formula; symmetry; method; remark; result
monoclinic Li2PuRb2Te4; C2/m, no. 12; r2SCAN+rVV10; -; mean electron effective mass 6.10 electron masses
orthorhombic Al2Ba2Ge2Sr; Immm, no. 71; r²SCAN; -; mean interband ε2 from 800 to 2500 nm 10
monoclinic calcium triphosphide; C2/m, no. 12; r²SCAN; -; "sunlight absorbed by an opaque piece 66 %; daylight through a 10 nm film 45 %; width of hyperbolic range 0.00 eV; mean interband ε2 from 800 to 2500 nm 1.4"
ScFe4Si2; Pnnm; r²SCAN; -; "mean Bader charge (Sc) 1.60 e; mean Bader charge (Fe) -0.12 e; mean Bader charge (Si) -0.56 e"
monoclinic Sc3Te2Y; C2/m, no. 12; r2SCAN+rVV10; -; "states at the Fermi level per eV per atom of its element (Y 4d) 0.47; states at the Fermi level per eV per atom of its element (Sc 3d) 0.61; states at the Fermi level per eV per atom of its element (Te 5s) 0.004; states at the Fermi level per eV per atom of its element (Te 5p) 0.039"
Mg3Ag3Zn2; Immm; r²SCAN; -; states at the Fermi level 0.23 per eV per atom
tetragonal AuCuIr; P4/nmm, no. 129; r²SCAN; -; resistivity times mean free path along worst axis 22.6 ×10⁻¹⁶ Ω m²
monoclinic As2Ni3Sc; C2/m, no. 12; r²SCAN; -; calculated band gap 0.00 eV
tetragonal AlAu4; I4/m, no. 87; r²SCAN; -; resistivity times mean free path along worst axis 11.8 ×10⁻¹⁶ Ω m²
monoclinic BiSn2Te3Y6; C2/m, no. 12; r2SCAN+rVV10; -; volume 29.9 Å³ per atom
orthorhombic CoHfIn; Cmcm, no. 63; r²SCAN; metallic, and in good metals electrons carry most of the heat; "bulk over shear modulus 1.98; longitudinal sound speed 3.97 km/s; transverse sound speed 2.18 km/s; mean sound speed 2.43 km/s; Debye temperature 275 K; minimum lattice thermal conductivity 0.67 W/(m K)"
orthorhombic CuHfSi; Pnma, no. 62; r²SCAN; -; "elastic constant (C44) 123 GPa; elastic constant (C55) 96.0 GPa; elastic constant (C66) 104 GPa"